DFT results

When the reaction H2* → 2 H* on Si-terminated MnP-type RhSi(011) (axes b < a < c) precovered with 15.2 H per nm² (simulation cell of 1.58 nm² in the surface plane) is calculated with harmonic transition-state theory on optB88-vdW//rev-vdW-DF2 (remark: the same calculation in rev-vdW-DF2 missed its lab check on clean surfaces' barriers; any barrier to entering the layer is left out), the log10 of the reactive sticking probability at 300 °C, assuming no blocking by the layer is -4.9.
When the cadmium–zinc complex (Cd_Ga–Zn_Ga) in wurtzite GaN (ground-state configuration in each charge state) is calculated with DD-r²SCAN (remark: not checked against measurements), the lowest principal value of the defect elastic dipole, q = -1, Fermi energy at the valence-band maximum (expansion positive) is 8.1 eV, the elastic dipole P_mid (intermediate eigenvalue, positive for outward expansion of the crystal), charge -1, EF = VBM is 14.4 eV and the largest eigenvalue of the defect force-dipole tensor at charge -1, with the Fermi level at the valence band edge (positive when the defect expands the lattice) is 17.5 eV.
We ran HSE06 on r²SCAN+rVV10 geometries on a PtS2 monolayer on a polar CuBiP2S6 monolayer (√3×√3 on 1×1, rotated 30°, polar layer strained to match, dipole switched from pointing away from PtS2 to pointing toward it) (remark: not checked against measurements) and found that its change in the mean on-site electrostatic potential of PtS2 referenced to that of the polar layer is 0.350 V.
When a Zn atom (bonded to 4 O; 3.50 Å from the defect) at an O vacancy holding one H (charge -1; as H on metal; the missing O was bonded to 1 In and 2 Ga; nearest metals In at 1.8 Å, Ga at 1.8 Å, Ga at 2.4 Å, Ga at 3.2 Å and Ga at 3.3 Å) in amorphous phase of In-Ga-Zn-O with 1:4:1 cation stoichiometry is calculated with LAK on r²SCAN geometries (remark: such values missed their lab check; a learned potential made the glass; metals trap two of the electrons, and in HSE06 such forms are almost never as stable as charge +1), the ⁶⁷Zn quadrupolar coupling constant C_Q is 22.7 MHz.
When an added Cl atom (bonded to 2 Al at 2.19 to 2.43 Å with an angle of 116°; 2.1 Å into the amorphous Al2O3 from the interface) at an O vacancy with added Cl (charge +1; 2.1 Å into the amorphous Al2O3 from the interface) in a stack of a-Al2O3 on bixbyite-type In2O3(001) is calculated with PBEsol ΔSCF on HSE06 geometries (remark: atoms' shifts narrowly missed their lab check; one small model of the interface; includes a wider rearrangement of the stack), the core-level Cl 2p3/2 binding energy (from the valence band maximum of bixbyite In2O3, calibrated to one measured line) is 197.41 eV.
When an As_2O≡Ga• centre near the interface of Al2O3 on cation-terminated In0.5Ga0.5As(001) (0.5 Å into the In0.5Ga0.5As from interface 1, the upper cation-terminated (001) face of In0.5Ga0.5As against Al2O3, total charge 0, reaction: among the atoms of Ga• + NH3, a step that breaks N-H and forms Ga-H and Al-O) is calculated with HISS (remark: one path at one site in one model; a more direct path may be much lower; an end point may not be fully relaxed; not checked against measurements), the ΔE‡ (forward) is 1.82 eV.
We ran PBE0-D3(BJ)/SMD//B3LYP-D4 on the aqueous cleavage of the Si-O bond of SiF3-OSiH3 (a cluster model of SiO2) by NH2OH (by its O) (3 further explicit waters, etchant at 1 mol/L, associative path) (remark: this method missed its lab check; the change with temperature is unreliable) and found that its log10 of the reaction rate per bond in 1/s from the Eyring equation at 80 °C with 1 M etchant is 6.8.
When a molybdenum dopant on an indium site (Mo_In) in zincblende InP (ground-state configuration in each charge state) is calculated with r²SCAN, the relaxation volume (charge state +1, electron reservoir at the VBM) is -7.3 Å^3, the relaxation volume at charge +1, Fermi level at the bottom of the conduction band is 6.3 Å^3, the gradient of formation energy against tensile biaxial strain, (001) plane, charge +1, p-type limit (EF at VBM) is 28 meV/% and the strain derivative of the defect formation energy under uniaxial tension along [110], charge state +1, Fermi level at the VBM is 14 meV/%.
We ran HSE on O on S's site next to O on S's site in 2H-MoS2 in P63/mmc (2H polytype, at the measured lattice, charge 0, D3h symmetry, local vibrational mode: the highest of 4, shared by the defect's O and O) and found that its harmonic frequency is 674 cm^-1.
We ran harmonic transition-state theory on rev-vdW-DF2 on the reaction HCOOH* → CHOH* + O* on Ru(10-15) precovered with 1.8 PhEt per nm² (1.69 nm² cell, PhEt: ethylbenzene) (remark: this method missed its lab check on clean surfaces' barriers; an adsorbed state may be short-lived) and found that its log10 of the forward rate constant in s⁻¹ at 200 °C is 4.7, its log10 of the forward rate constant in s⁻¹ at 300 °C is 6.1 and its log10 of the forward rate constant in s⁻¹ at 400 °C is 7.0.
We ran HSE06 ΔSCF on r²SCAN+rVV10 geometries on an O atom (in C4H10O2Sb; bonded to C and Sb; one of 2 alike) of the adsorbed product of the step Si-H* + Sb(OEt)3 → Si-Sb(OEt)2* + EtOH on Si(100)-(2×1), with one H on each dimer atom (coverage 0.85 per nm²) (remark: its lab check passed, but had no case like this; the product may have lower forms; less sure, as electrons probably drifted into a level that the hole pulls down) and found that its O 1s core-level binding energy (CLBE, from the surface's pre-adsorption vacuum level, aligned to one measured peak) is 535.62 eV.
When hexagonal Os in P6_3/mmc (under uniaxial tension along [10-10], all other stress components relaxed) is calculated with r²SCAN, the strain energy at 1% tensile strain is 2.9 meV per atom, the strain energy at 2.5% tensile strain is 17.5 meV per atom, the strain energy at 5% tensile strain is 65.2 meV per atom, the strain energy at 7.5% tensile strain is 136.7 meV per atom, the strain energy at 10% tensile strain is 225.9 meV per atom and the strain energy at 12.5% tensile strain is 327.1 meV per atom.
When octafluorocyclobutane adsorbed on bare β-Si3N4(0001) (coverage 0.67 × 10¹⁴ cm⁻², molecular state) is calculated with r²SCAN+rVV10 (remark: not checked against measurements; the surface is metastable, as it has a lower form; at best metastable, as a reacted form is lower in r2SCAN+rVV10), the energy of adsorption, negative when adsorption is favorable is -0.66 eV.
When an O atom (bonded to 1 In and 2 Ga at 1.84 to 2.05 Å) in amorphous indium gallium oxide with an atomic In:Ga ratio of 1:1 (defect-free, melt-quenched sample 8) is calculated with r²SCAN with semicore states (remark: such values missed their lab check; a learned potential made the glass), the C_Q (e²qQ/h) of ¹⁷O is 5.31 MHz.
We ran r²SCAN on interstitial O in amorphous Ga-Zn oxide (Ga:Zn = 5:1) (mean over sites) (remark: a learned potential made the glass; not checked against measurements, and a related check on crystals missed; the RPA puts such levels lower in energy) and found that its (-2/0) charge transition level below the CBM is 1.46 eV.
We ran r²SCAN+rVV10 on a polar Pca2_1 Hf0.5Zr0.5O2(001) slab between the (110) faces of two tungsten electrodes shorted together (8 cation planes thick, ordered alloy, bcc W strained to fit the film, abrupt single-domain model, polarization counted from cubic fluorite, with Sr in place of all the outermost cations and 1 O removed for each outermost cation at its top interface) (remark: not checked against measurements) and found that its difference in electron barrier height averaged over both contacts (upward minus downward polarisation) is 0.67 eV and its top-electrode bias that makes the up and down polarization states degenerate, to first order is 0.12 V.